Calculated properties

Calculations on Pm-3n Mo3Ga(100) on P4/nmm Ba2OTe(001), fit 2 with r2SCAN+rVV10 (remark: this method failed a lab check: work of separation) yield a W_sep of 0.959 J/m². Calculations on Pnma BeAl2O4(010) on P63mc BeO(11-20), fit 2 with r2SCAN+rVV10 yield a W_sep of 1.42 J/m², a minimum interfacial distance of 1.63 Å and an interfacial dipole of -0.357 eV. With r2SCAN+rVV10, we obtain for P63mc InN(11-20) deposited on F-43m InP(110), lattice match 2 a W_sep of 1.21 J/m², a minimum interfacial distance of 1.73 Å and an interfacial dipole of -0.383 eV. With r2SCAN+rVV10, we obtain for Pm-3m NdCd(110) deposited on Fm-3m Cu(111), lattice match 3 a W_sep of 2.61 J/m², a minimum interfacial distance of 2.65 Å and a contact potential difference Φ(film) − Φ(substrate) of -1.46 eV. Calculations on P-62m TaN(10-11) deposited on Fm-3m ScS(100) with r2SCAN+rVV10 yield a W_sep of 1.92 J/m², a minimum interfacial distance of 2.13 Å and a contact potential difference Φ(film) − Φ(substrate) of 1.34 eV. With r2SCAN+rVV10, we obtain for Cmc21 K2S3(110) deposited on P63/mmc MoTe2(0001) a W_sep of 0.266 J/m², a minimum interfacial distance of 3.32 Å and an interfacial dipole of -0.532 eV. Calculations on Fm-3m SrO(100) deposited on Ia-3 Gd2O3(110), lattice match 2 with r2SCAN+rVV10 yield a W_sep of 1.53 J/m², a minimum interfacial distance of 2.27 Å and an interfacial dipole of -0.508 eV. Calculations on P21/c La2Si2O7(001) deposited on Cmcm TlI(010), lattice match 2 with r2SCAN+rVV10 yield a W_sep of 0.686 J/m², a minimum interfacial distance of 2.52 Å and an interfacial dipole of -0.651 eV. With r2SCAN+rVV10, we obtain for a Mo(110) coating on LaScO3(100) (remark: this method failed a lab check: a work of adhesion's change between two substrates) a W_sep of 1.98 J/m², a W_adh (upper limit 2 × metal surface energy) of 1.98 J/m² and a Young contact angle θY of 114 °. With r2SCAN+rVV10, we obtain for R-3m RbHoO2(10-14) deposited on P63/mmc MoSe2(0001), lattice match 2 a W_sep of 0.365 J/m², a minimum interfacial distance of 3.34 Å and an interfacial dipole of -0.785 eV. With r2SCAN+rVV10, we obtain for Fd-3m LiZn(110) deposited on Pnma MoGe2(001), lattice match 2 a W_sep of 2.61 J/m², a minimum interfacial distance of 2.51 Å and a contact potential difference Φ(film) − Φ(substrate) of -0.705 eV. With r2SCAN+rVV10, we obtain for P42/mnm TaO2(100) deposited on Fm-3m HfO2(110) (remark: this method failed a lab check: work of separation) a W_sep of 1.98 J/m². With r2SCAN+rVV10, we obtain for Fm-3m SrS(100) on I4/mmm Ba3In2O6(001) a W_sep of 1.32 J/m², a minimum interfacial distance of 2.53 Å and an interfacial dipole of 1.06 eV. With r2SCAN+rVV10, we obtain for I4/mmm La2BiO2(103) deposited on Im-3m W(110) a W_sep of 2.06 J/m², a minimum interfacial distance of 2.03 Å and a contact potential difference Φ(film) − Φ(substrate) of -1.42 eV. With r2SCAN+rVV10, we obtain for Pnma Nb2C(011) deposited on Pm-3m NiAl(110) a W_sep of 2.63 J/m², a minimum interfacial distance of 2.15 Å and a contact potential difference Φ(film) − Φ(substrate) of -1.05 eV. With r2SCAN+rVV10, we obtain for P-31m Ta2N(10-10) deposited on R-3m Sb(0001) a W_sep of 1.90 J/m², a minimum interfacial distance of 2.73 Å and a contact potential difference Φ(film) − Φ(substrate) of -0.0291 eV.